First-principles data

With r2SCAN, we obtain for Bi6TiF22 in No. 2 a V/N of 15.3 Å3/atom.